{"formula": "bare Al(111)", "case": "surface Al atom (bonded to 8 Al, and to F of the adsorbate; 0.1 Å above the adsorbate-free surface's top heavy atom) beside the adsorbed product of the step WF5* → WF4* + F* (earlier: WF6 dissociates at its bond to F), coverage 0.91 per nm²", "xc": "RPBE ΔSCF on r2SCAN+rVV10 geometries", "remark": "its lab check passed, but had no case like this; not fully relaxed in its magnetic state; may be in another magnetic state; the product may have lower forms", "Al 2p3/2 BE (vs. EF, one-point calibration to experiment) [eV]": 73.09, "ΔEB(Al 2p3/2) relative to the substrate line [eV]": 0.44}
{"formula": "Ge(111):Cl with one Cl on every top-layer Ge atom, plus 4.8 adsorbed Cl per nm²", "case": "removal of one surface atom as GeCl2(g), surface area of 1.25 nm² per cell", "xc": "r2SCAN+rVV10", "remark": "not checked against measurements; a rebuilt layer, which a real surface needn't reach; an upper bound", "minimum removal energy over the sites sampled, any ligands coming from the surface [eV]": 2.02}
{"formula": "gas-phase reactant complex of Zr(N(CH3)2)4 + CH3OH -> Zr(N(CH3)2)3(CH3O) + HN(CH3)2 (protolysis)", "case": "2S+1 = 1", "xc": "PBE0-D3(BJ)//ωB97X-D3(BJ)", "remark": "not checked against measurements", "H − H(separated reactants) at 298 K [kJ/mol]": -37.4}
{"formula": "bare diamond(100), with symmetric dimers (2×1)", "case": "surface C atom (bonded to 3 C, and to C of the adsorbate; 0.1 Å above the adsorbate-free surface's top heavy atom) beside reacted SiMe3Cl (split into C2H6ClSi (on C) and CH3 (on C)), coverage 0.99 per nm²", "xc": "PBEsol ΔSCF on r2SCAN+rVV10 geometries", "remark": "its lab check passed, but had no case like this; other products may be lower", "EB(C 1s) (adsorbate-free surface E_vac = 0, calibrated to one experimental line) [eV]": 290.77, "ΔEB(C 1s) relative to the substrate line [eV]": -0.29}
{"formula": "2H-MoS2", "sg": "P63/mmc", "case": "N on S's site next to O on S's site, 2H polytype, at the measured lattice, charge -1, C3v symmetry", "xc": "DFT-r2SCAN", "mean separation of the defect's nitrogen atom from 3 neighbouring molybdenum atoms [Å]": 2.017, "mean separation of the defect's oxygen atom from 3 neighbouring molybdenum atoms [Å]": 2.077, "net μ_spin [Bohr magnetons]": 0}
{"formula": "HfF4(-111)", "case": "top Hf atom (originally bonded to 6 F) carrying 1 Cl (the surface has 1 F fewer), 1.78 nm² cell", "xc": "r2SCAN+rVV10", "Bader charge of the Hf atom [e]": 2.81, "Hf atom outward displacement [Å]": 0.00, "shortest bond distance from the Hf atom to the surface [Å]": 2.06, "residual coordination number of the Hf atom to the surface": 4}
{"formula": "clean monoclinic HfO2 (-111) surface", "case": "reaction MeOH → OMe* + H* (dissociative adsorption), in-plane supercell area of 1.31 nm²", "xc": "transition-state theory on RPBE//r2SCAN+rVV10", "remark": "r2SCAN+rVV10 missed its lab check on barriers", "log10 surface reaction rate constant (s⁻¹, from the adsorbed state, 100 °C)": 9.6, "log10 surface reaction rate constant (s⁻¹, from the adsorbed state, 200 °C)": 10.2, "log10 surface reaction rate constant (s⁻¹, from the adsorbed state, 300 °C)": 10.6, "log10 surface reaction rate constant (s⁻¹, from the adsorbed state, 400 °C)": 10.9}
{"formula": "amorphous SiO2 with a surface F coverage of 4.1 nm⁻²", "case": "etch step (*O)3SiF + H2O(g) → (*O)2SiF(OH) + *OH (H2O breaking the Si-O back bond), cleavage of the 1.62 Å bond of the Si initially coordinated by F at 1.56 Å and O at 1.61, 1.62 and 1.64 Å, cell area 1.45 nm²", "xc": "HSE06-D3(BJ)//r2SCAN+rVV10", "remark": "r2SCAN+rVV10 missed its lab check on barriers; one patch of a glass that a learned potential made; one site of one small amorphous model; the surface is metastable, as it has a lower form", "forward barrier from the adsorbed state [eV]": 1.22, "transition-state energy relative to the separated reactants [eV]": 0.97, "ΔE‡_rev [eV]": 2.00, "overall barrier height (largest energy of any state relative to any preceding state) [eV]": 1.22}
{"formula": "wurtzite aluminum nitride", "sg": "P6_3mc", "case": "complex of B at the Al position and Sc at the Al position, charge 0, atom: Sc with 4 N at 2.03 to 2.08 Å, part of the defect", "xc": "HSE06 ΔSCF on r2SCAN geometries", "remark": "such values missed their lab check, which had only other elements", "Sc 2p binding energy minus that of scandium substituting for aluminum in charge state 0 [eV]": 0.04}
{"formula": "MnP-type RhSi(011) slab with one Nb-for-Si substitution 2.6 Å from its Si-terminated surface", "case": "b < a < c setting", "xc": "r2SCAN+rVV10 on rescaled rev-vdW-DF2 geometries", "remark": "the same calculation in rev-vdW-DF2 missed its lab check on pure metals", "substitution energy of Nb for Si relative to bulk Nb and bulk Si [eV]": 1.46}
{"formula": "amorphous Ga-Zn oxide (Ga:Zn = 1:5)", "case": "Zn atom (bonded to 4 O; 3.89 Å from the defect) at an O vacancy holding two H (charge 0; as two H on metals; the missing O was bonded to 1 Ga and 3 Zn; nearest metals Ga at 1.6 Å, Zn at 2.1 Å, Zn at 2.2 Å, Zn at 3.0 Å and Zn at 3.5 Å)", "xc": "HSE06 on r2SCAN geometries", "remark": "such values missed their lab check; a learned potential made the glass; includes a lasting rearrangement of the glass", "⁶⁷Zn quadrupole coupling constant (C_Q) [MHz]": 23.5}
{"formula": "reaction Ru(tmm)(CO)3* → Ru(CO)3* + tmm* on Al-terminated RuAl(100) precovered with 16.1 H per nm²", "case": "1.61 nm² cell, tmm: trimethylenemethane", "xc": "r2SCAN+rVV10//rev-vdW-DF2", "remark": "the same calculation in rev-vdW-DF2 missed its lab check on clean surfaces' barriers; DFT didn't follow the whole path; the clean surface's value is doubtful; it binds differently on the clean surface", "TS energy shift, covered minus clean surface, gas-referenced [eV]": -0.98}
{"formula": "one bismuth atom adsorbed on the bare (0001) face of β-phase Si3N4", "case": "adsorption only, no surface reaction", "xc": "rev-vdW-DF2", "remark": "the same calculation in r2SCAN+rVV10 missed its lab check; the surface is metastable, as it has a lower form", "single-atom adsorption strength relative to the gas-phase atom (higher = more strongly bound) [eV]": 3.04}
{"formula": "hydroxylated α-Al2O3(0001), with 15.3 bridging OH per nm²", "case": "C atom (bonded to H and 2 C; one of 3 alike) of intact adsorbed In(acac)3, coverage 0.73 per nm²", "xc": "r2SCAN ΔSCF on r2SCAN+rVV10 geometries", "remark": "its lab check passed, but had no case like this", "EB(C 1s) (adsorbate-free surface E_vac = 0, calibrated to one experimental line) [eV]": 288.65}
{"formula": "amorphous Ga2O3 (a-Ga2O3)", "case": "Ga atom (bonded to 6 O; 3.47 Å from the defect) at interstitial H (charge -1; as H on metal; nearest metals Ga at 1.6 Å, Ga at 1.9 Å, Ga at 2.9 Å, Ga at 3.0 Å and Ga at 3.4 Å)", "xc": "LAK on r2SCAN geometries", "remark": "such values missed their lab check; a learned potential made the glass; usually not the lowest form at this charge; includes a lasting rearrangement of the glass", "⁷¹Ga quadrupolar coupling constant C_Q [MHz]": -18.8}
{"formula": "cubic trimolybdenum silicide", "sg": "Pm-3n", "case": "La at the Mo position", "xc": "RPBE on r2SCAN geometries", "remark": "not checked against measurements", "solution energy of La relative to bulk La and bulk Mo [eV]": 3.65}